GdCuO2 [R-3m]
functional: r2SCAN meta-GGA
average volume per atom: 16 Å^3/atom

tetragonal Cd3HgLi4S6 [#101]
functional: r2SCAN+rVV10
average volume per atom: 21 Å^3/atom